{"formula": "TiN/HfO₂/SiO₂ (t_HfO₂ = 2.1 nm, t_SiO₂ = 0.5 nm, 1 Ta at cap plane, 3 N at O plane, 4 Hf at contact plane)", "xc": "PBE", "work per unit area to separate the interface into two free surfaces [J m-2]": 6.82}